{"compound": "InScYN₃(110) surface", "space_group": "#107", "system": "t_film = 7.0 Å", "method": "DFT (LDA)", "remark": "doubtful: it includes the strain energy of another functional's geometry", "surface energy per unit area [J/m^2]": 1.16}
{"compound": "HfTiSi4", "space_group": "F222", "system": "(110) surface, 6.3 Å film", "method": "DFT-PBEsol", "surface energy per unit area [J/m^2]": 2.37}
{"compound": "CuTa(112̄0) surface", "space_group": "#166", "system": "t_film = 9.7 Å", "method": "DFT-PBEsol", "surface energy per unit area [J/m^2]": 2.16}
{"compound": "ZrTiO4", "space_group": "P2/c", "system": "(001) surface, 7.7 Å film", "method": "DFT-PBE", "surface energy per unit area [J/m^2]": 0.95}
{"compound": "In2Ga3P5", "space_group": "R3m", "system": "(11-20) surface, 7.9 Å film", "method": "DFT-PBEsol", "surface energy per unit area [J/m^2]": 0.71}
{"compound": "GeTiO₄(100) surface", "space_group": "#65", "system": "t_film = 6.4 Å", "method": "rigid-ion Morse (force field)", "surface energy per unit area [J/m^2]": 1.71}
{"compound": "GaAs(110) surface", "system": "t_film = 18.3 Å", "method": "DFT (LDA)", "remark": "doubtful: it includes the strain energy of another functional's geometry", "surface energy per unit area [J/m^2]": 0.79, "measured": "surface energy 0.87 J/m² ((110) face, fracture energy, fracture experiments)"}
{"compound": "HfZrO4", "space_group": "I41/a", "system": "(110) surface, 7.1 Å film", "method": "DFT-PBE", "remark": "doubtful: it includes the strain energy of another functional's geometry", "surface energy per unit area [J/m^2]": 1.02}
{"compound": "wurtzite HgSe(101̄0) surface", "system": "t_film = 11.3 Å", "method": "PET-OMAD-S (machine-learned potential)", "surface energy per unit area [J/m^2]": 0.16}
{"compound": "PdNbY(110) surface", "space_group": "#107", "system": "t_film = 4.6 Å", "method": "DFT-PBEsol", "surface energy per unit area [J/m^2]": 1.34}
{"compound": "AlYO₃(112̄0) surface", "space_group": "#167", "system": "t_film = 7.9 Å", "method": "PET-OMat-S (machine-learned potential)", "surface energy per unit area [J/m^2]": 1.21}
{"compound": "Sb4Se3Te3", "space_group": "C2/m", "system": "(010) surface, 8.3 Å film", "method": "MACE-MPA-0 (machine-learned potential)", "surface energy per unit area [J/m^2]": 0.19}